Calculated properties

A 2D form of BiSb3O4Br4 was studied in r²SCAN (remark: doubtful: the cell and its end members may not have kept one structure), where its energy of mixing from BiOBr and SbOBr as such sheets equals -8.293 meV/atom.

Within LDA (VWN), a 2D form of BiSbO2Br2 (remark: doubtful: it includes the strain energy of another functional's geometry) is found to have an energy of mixing from BiOBr and SbOBr as such sheets of -11.16 meV/atom.

Within r²SCAN, a sheet of Bi3SbO4Br4 (remark: doubtful: the cell and its end members may not have kept one structure) is found to have an energy of mixing from BiOBr and SbOBr as such sheets of -7.772 meV/atom.